Calculations on interstitial H atom in the vicinity of the a-Al2O3/a-InGaZn4O7 interface (within amorphous InGaZn4O7, 1.7 Å off interface 2, attached to 1 O in charge state q = +1, to 2 Zn in charge state q = -1) with TASK (remark: one site in one model; one charge is only metastable; the glass itself may hold the carrier; its depth differs with its charge; the same calculation in HSE06 missed its lab check) yield a Fermi level above the amorphous InGaZn4O7 VBM at which charge states +1 and -1 have equal formation energy of 2.47 eV.